H interstitial in an amorphous Sn-Zn mixed oxide (Sn:Zn = 1:2 by moles of metal) / HISS (remark: a learned potential made the glass; not checked against measurements) / standard deviation σ over samples of the transition energy level ε(+1/-1), based on the energetically preferred site of each charge state, with q = -1 limited to hydride geometries: 0.08 eV
H interstitial in an amorphous In-Hf mixed oxide (In:Hf = 5:1 by moles of metal) / DFT-HSE06 (remark: a learned potential made the glass; not checked against measurements; the RPA puts such levels lower in energy; some of its traps are shallow in r2SCAN, and may ionise in a larger cell) / SD over samples of the (+1/-1) charge-transition level between the most stable sites of each charge: 0.22 eV
interstitial H in amorphous In-Sn-Zn oxide (In:Sn:Zn = 3:1:2) / HISS (remark: a learned potential made the glass; not checked against measurements) / standard deviation σ over samples of the transition energy level ε(+1/-1), based on the energetically preferred site of each charge state, with q = -1 limited to hydride geometries: 0.09 eV